Calculated properties

Compound	Symmetry	Functional	Result
Fe₂NaF₆	P1, triclinic	r²SCAN+U	calculated band gap 1.1 eV
Rh₆Nb₅Zr₂	R-3m, rhombohedral	r2SCAN	density 9.74 g/cm³; cohesive energy 6.40 eV/atom; states at Fermi level 0.79 per eV per atom